According to r²SCAN+rVV10 with HSE06 band edges, a film of nickel (111) on wurtzite-structured beryllium oxide (112̄0) has an electron barrier of 5.15 eV.
According to r²SCAN+rVV10 with HSE06 band edges, Ta(110) on TiO2(101) (rutile structure) has an electron barrier of 0.416 eV.
At the r²SCAN+rVV10 with HSE06 band edges level, monolayer ZrSe2 on Ru(0001) (remark: this method failed a lab check: a barrier's change between two contacts, against spectra) shows an electron barrier of 0.338 eV and a hole barrier of 0.704 eV.
At the r²SCAN+rVV10 with HSE06 band edges level, molybdenum dioxide (010) (P2₁/c) deposited on gallium selenide (0001) (P6̄m2) (remark: this method failed a lab check: a barrier's change between two metals on one substrate) shows an electron barrier of 1.71 eV and a hole barrier of 0.0677 eV.